First-principles data

We ran LC-ωPBE-D3(BJ)/SMD//B3LYP-D4 with no outer waters on [Ru(H2O)6]²⁺ + C5H7O2⁻ = [Ru(C5H7O2)(H2O)4]⁺ + 2 H2O (aqueous) (ligand, in any protonation state: acetylacetonate) (remark: the same calculation in ωB97M-V/SMD missed its lab check; the method's mean absolute error on like measurements is 8.8 log units; a structure keeps a stray imaginary mode) and found that its log10 of the stability constant at 25 °C is 19.4.

When an In atom (bonded to 6 O; 2.38 Å from the defect) at interstitial H (charge -1; as a hydroxyl; nearest metals In at 2.4 Å, In at 2.5 Å, In at 2.8 Å, In at 2.9 Å and In at 2.9 Å) in non-crystalline In–Ga–Zn oxide with [In]:[Ga]:[Zn] = 4:1:1 is calculated with HSE06 on r2SCAN geometries (remark: such values missed their lab check, which had only other elements; a learned potential made the glass; it may ionize in a larger cell; metals trap two of the electrons, and in HSE06 such forms are almost never as stable as charge +1; includes a lasting rearrangement of the glass), the ¹¹⁵In C_Q is 122 MHz.

When interstitial H (H(i)) diffusion in Ni2Si (#62) (fastest diffusion direction [010], 1 bar H2, dilute limit assumed, tunneling and compound formation neglected) is calculated with RPBE + harmonic transition-state theory on rescaled r2SCAN geometries and vibrations (remark: not checked against measurements; reaching this path from the most stable site may cost more), the log10 permeability in atoms/(m·s) at 100 °C is -0.1, the log10 permeability in atoms/(m·s) at 400 °C is 8.6 and the log10 permeability in atoms/(m·s) at 800 °C is 12.7.

When gaseous Ru(acac)2(CO) (name: bis(acetylacetonato)(carbonyl)ruthenium) is calculated with ωB97M-V//ωB97X-D3(BJ) (remark: not checked against measurements), the vertical ionization energy is 7.30 eV, the adiabatic IP is 6.97 eV and the adiabatic electron affinity (AEA) is 1.07 eV.